Simulation summary

Formula  Space group  Case  Functional  Remark  Result
diamond-cubic Ge  Fd-3m  vacancy of Ge next to interstitial F, at the measured lattice, charge -1, spin 1, about Cs symmetry, nucleus: Ge with 3 Ge at 2.47 to 2.53 Å, 3.36 Å from the atom with the most spin  DFT-HSE06  the ground state is unsure; probably depends on the cell's size; the isotropic part lacks core polarization  ⁷³Ge A-tensor principal component with the smallest absolute value -129 MHz; ⁷³Ge hyperfine principal value A2 (ordered by magnitude) -129 MHz; ⁷³Ge A-tensor eigenvalue of largest magnitude -138 MHz
reaction HfHCpCl2* → HfHCl2* + (Cp)* on Hf/N-terminated HfN(100)  -  -  harmonic transition-state theory on rev-vdW-DF2  this method missed its lab check on barriers; DFT didn't follow the whole path  log10(k1/s⁻¹), forward step, T = 200 °C -1.4; log10(k1/s⁻¹), forward step, T = 300 °C 1.2; log10(k1/s⁻¹), forward step, T = 400 °C 3.0; log10 kb (s⁻¹ per site, unit coverages) at 300 °C 6.2
β-Ga2O3  C2/m  Pt on Ga's site, charge 0, spin 1/2, on the Ga site with 6 O at a mean 2.00 Å, about C1 symmetry, nucleus: Ga with 6 O at 1.89 to 2.11 Å, 3.1 Å from the atom with the most spin  PBEsol on HSE06 geometries  the isotropic part lacks core polarization  A_iso(⁶⁹Ga) -17.1 MHz; axial hyperfine coupling constant b of ⁶⁹Ga (with A∥ = a + 2b) 0.98 MHz
reaction Cu(s) + CH3CH2I(g) → CuI(s) + 3/4 C(s) + 5/4 CH4(g)  -  -  rev-vdW-DF2  not checked against measurements  ΔE_elec of reaction -1.14 eV; free energy of reaction, ΔGr, at 200 °C and a partial pressure of 1 bar for each gas -1.24 eV; free energy of reaction, ΔGr, at 300 °C and a partial pressure of 1 bar for each gas -1.25 eV; free energy of reaction, ΔGr, at 400 °C and a partial pressure of 1 bar for each gas -1.26 eV
chlorinated α-Al2O3(0001) with 5.1 terminal Cl and 5.1 bridging OH per nm²  -  reaction O-H* + TiCl4 → O-TiCl3* + HCl (first ligand exchange), 1.37 nm² supercell  transition-state theory on r2SCAN+rVV10  this method missed its lab check on barriers  log10(k/s⁻¹) from the adsorbed state at 300 °C -3.7; log10(k/s⁻¹) from the adsorbed state at 400 °C -1.2
Pt  Fm-3m  Br trapped at a vacancy, vacancies in equilibrium, under 1 bar each of HBr and H2, if no compound forms  r2SCAN+rVV10 on rescaled r2SCAN geometries  not checked against measurements; run without spin, though r2SCAN would give the crystal moments  log10 of the equilibrium concentration of dissolved Br in atoms per host atom at 100 °C -48.0; log10 of the equilibrium concentration of dissolved Br in atoms per host atom at 400 °C -28.2; log10 of the equilibrium concentration of dissolved Br in atoms per host atom at 800 °C -19.0
OH-covered wurtzite ZnO(0001) with 5.6 bridging OH groups per nm²  -  reaction O-Ga(NMe2)2* + H2O → O-Ga(NMe2)(OH)* + HNMe2 (co-reactant's ligand exchange; following O-H* + Ga(NMe2)3 → O-Ga(NMe2)2* + HNMe2; the grafted Ga is bonded to one O and one OH of the surface), 1.08 nm² surface cell  HSE06-D3(BJ)//r2SCAN+rVV10  not checked against measurements; the polar slab has an unscreened field  ΔE_ads before reaction (negative if bound) -1.29 eV; reaction energy from separated reactants to separated products -0.37 eV; reaction energy to the adsorbed product state, referenced to the separated reactants, before desorption -0.56 eV; E_des (product) 0.19 eV
MgZnSe2  P-4m2  Nb on Zn's site, an ordered alloy  G0W0@r2SCAN + r2SCAN+rVV10 relaxation energies  less sure for a partly filled d or f shell; a charge may not be stable; an unsure finite-size correction; the host's gap may be too narrow; not converged with the cell's size; not checked against measurements  (3+/2+) defect level above the top of the valence band 0.54 eV
amorphous mixed oxide of indium, gallium and zinc in the atomic proportions 3:2:1  -  In atom (bonded to 5 O at 2.03 to 2.37 Å), non-defective cell, melt-quench realization 3  DFT-r2SCAN  such values missed their lab check, which had only other elements; a learned potential made the glass  ¹¹⁵In C_Q 180 MHz; EFG asymmetry parameter η 0.39
ferroelectric orthorhombic HfO2  -  substitutional Sc on the Hf site next to substitutional N on the O site, charge +3, spin 1/2, on the O site with 3 Hf at a mean 2.10 Å, about C1 symmetry, nucleus: O with 4 Hf at 2.11 to 2.34 Å, 3.61 Å from the atom with the most spin  DD-PBE0 on HSE06 geometries  the electron may be partly the host's own  isotropic hyperfine parameter a for ¹⁷O -3.23 MHz; anisotropic ¹⁷O hyperfine coupling constant b (A∥ = a + 2b) -1.64 MHz; e²qQ/h for ¹⁷O 0.93 MHz; Voronoi atomic spin population ρ 0.009 electrons
ZnF2(110) with a single ZnF2 unit added  -  reaction Zn(PMe3)2* + 2 F* → ZnF2(PMe3)2(g) at the added Zn atom (originally bonded to 5 F), 1.65 nm² surface cell  rev-vdW-DF2//r2SCAN+rVV10  not checked against measurements; a state may be metastable  desorption energy of the volatile etch product 3.04 eV
rhombohedral Bi2Te3  -  substitutional Pt on the Bi site, each chemical potential set to the energy per atom of the pure element  r2SCAN+rVV10 with HSE06 band edges  not checked against measurements  ΔHf (EF = E_VBM + Eg/2) 0.79 eV; stable charge state q at midgap EF 1 e